First-principles data

Ir2RhV (space group Ama2, orthorhombic); DFT (r2SCAN) (remark: metallic, and in good metals electrons carry most of the heat); bulk-to-shear modulus ratio: 1.81; longitudinal speed of sound: 5.88 km/s; shear-wave speed cs: 3.32 km/s; Debye-averaged speed of sound: 3.69 km/s; θD: 460 K; κph,min: 1.2 W m⁻¹ K⁻¹